crystal, symmetry, system, method, remark, result
fluorinated monoclinic HfO₂(001) with 7.6 × 10¹⁴ bridging F atoms/cm², -, "N atom (bonded to 2 C, and to Hf of the surface) of intact adsorbed pyridine, coverage 0.95 per nm²", r2SCAN on r2SCAN+rVV10 geometries, "one of several forms of this termination; the surface is metastable, as it has a lower form", "Bader atomic charge q(N) in the electronic ground state -1.36 e; Bader charge on core-ionised N, counting the hole's positive charge -1.21 e; Bader electron gain ΔN of the adsorbate in response to core ionization (overestimates the transferred charge) 0.14"
"ZnO(0001) (wurtzite, hydroxylated, 5.6 bridging OH/nm²)", -, "surface Zn atom (bonded to 4 O, and to O of the adsorbate; 1.1 Å below the adsorbate-free surface's top heavy atom) beside adsorbed atomic O, coverage 0.92 per nm²", r2SCAN on r2SCAN+rVV10 geometries, the slab has an unscreened polarization field; a bond of the surface opens, "Bader atomic charge q(Zn) in the electronic ground state 1.33 e; Bader charge on core-ionised Zn, counting the hole's positive charge 1.90 e"
reaction Ni(dmap)2* → Ni(dmap)* + dmap* on Ni/Si-terminated NiSi(111) precovered with 10.4 O per nm², -, "1.54 nm² cell, dmap: 1-dimethylamino-2-propoxide", optB88-vdW//rev-vdW-DF2, "the same calculation in rev-vdW-DF2 missed its lab check on clean surfaces' barriers; the layer has a lower arrangement that the search missed; the barrier may be far too high, as the path may not begin at the reactant's lowest pose; the surface itself rearranges; counts from the reactant's rearranged layer; the top may be too high, as its layer is in a higher form than the reactant's; may include a further rebuilding of the surface; a lower path may have been missed; any barrier to entering the layer is left out", apparent activation energy relative to the gas-phase reactant -2.10 eV
rock-salt lead selenide, "Fm-3m, no. 225", "Al interstitial, with chemical potentials relative to the elements of 0 eV for Al", r2SCAN+rVV10 with HSE06 band edges, a lower state may be missing; not checked against measurements, charge-state +3 formation energy (EF at the VB maximum) -0.88 eV; formation energy for EF in the middle of the band gap 0.20 eV
otherwise clean Si(001)-(2×1) surface, -, "band of the C-H stretch of CH bonded to three Si (one mode per cell) at the reacting site before the step Cl* + H* → HCl(g) (at the two atoms of one dimer (Si-Cl and C-H)), 2.4 nm² cell", GGA-PBEsol, "not checked against measurements; rough, from few k-points", "infrared band strength per cell, summed over the two in-plane axes 3.9 km/mol"
"SiO₂(101) (α-cristobalite, 4.9 single silanols/nm²)", -, "reaction O-Nb(OEt)4* + H2O → O-Nb(OH)(OEt)3* + EtOH (co-reactant's ligand exchange; following O-H* + Nb(OEt)5 → O-Nb(OEt)4* + EtOH; the grafted Nb is bonded to one O and one OH of the surface), 1.63 nm² cell", RPBE//r2SCAN+rVV10, "r2SCAN+rVV10 missed its lab check on barriers; the path ends above the lowest product, and the step's own rise may be far lower", "effective activation barrier E_eff (maximum height of any state above any preceding state, desorption included) 0.37 eV"
monoclinic zirconia, "P2₁/c, no. 14", "C-for-O substitution neighboring a Ca-for-Zr substitution, charge +4, at a 3-fold site of O, C1 symmetry, local vibrational mode: the 2nd highest of 4", HSE06 at r2SCAN's lattice, "its lab check passed, but had no case like this", harmonic vibrational frequency 1501 cm-1
molybdenum (Mo), "Im-3m, no. 229", "ordered alloy with Al substituting for 1 of 16 Mo atoms, neutral Mo15Al cell of symmetry Pm-3m, in tension along [100], other stresses relaxed", GGA-PBEsol, -, true stress σ at a tensile strain of 15% 25.3 GPa
amorphous Ga-Zn oxide (Ga:Zn = 2:1), -, metal with the most spin at an O vacancy (charge +1), HSE06 on r2SCAN geometries, not checked against measurements; a learned potential made the glass; this method's Ga and In couplings were 30 to 70% too small in two measured radicals; the isotropic part lacks core polarization; such forms are almost never the stable ones; some sites may ionize in a larger cell, ⟨A_iso(⁶⁹Ga)⟩ over 31 sites where that is Ga 2102 MHz; minimum ⁶⁹Ga A_iso over 31 sites where that is Ga 967 MHz; maximum ⁶⁹Ga A_iso over 31 sites where that is Ga 3450 MHz; 1σ spread of ⁶⁹Ga A_iso over 31 sites where that metal is Ga 755 MHz; isotropic ⁶⁹Ga hyperfine coupling (mean over the 26 sites where it's bonded to 3 O) 2135 MHz; isotropic ⁶⁹Ga hyperfine coupling (mean over the 5 sites where it's bonded to 4 O) 1930 MHz
SiHCl₂OCH₃ + CH₃OH → SiHCl(OCH₃)₂ + HCl (gas-phase protonolysis), -, -, ωB97M-V//ωB97X-D3(BJ), "this method missed its lab check on activation energies; part of the path wasn't followed, so the barrier may be higher", "ΔH‡ (298 K, singlet path, vs. separated reactants) 43.4 kJ/mol"
the transition state of the gas-phase ligand exchange TiBr4 + GeH4 → TiHBr3 + GeH3Br, -, singlet path, ωB97X-D3(BJ), -, d(Ge–Br) of the forming bond 2.58 angstrom; Mayer bond index for the forming Ge-Br bond 0.52
MgZn₇Se₈, "F-43m, no. 216", "Pt-for-Zn substitution, an ordered alloy, on the 4b site with 4 Se neighbours at a mean 2.47 Å, in the growth that favours it most, with chemical potentials relative to the elements of -0.21 eV for Pt and -1.12 eV for Zn", r2SCAN with HSE06 band edges, not checked against measurements, charge-state +1 formation energy (EF at the VB maximum) 1.25 eV; charge-state 0 formation energy (EF at the VB maximum) 2.04 eV; charge-state -1 formation energy (EF at the VB maximum) 3.77 eV; charge-state -2 formation energy (EF at the VB maximum) 6.01 eV; formation energy for EF in the middle of the band gap 2.04 eV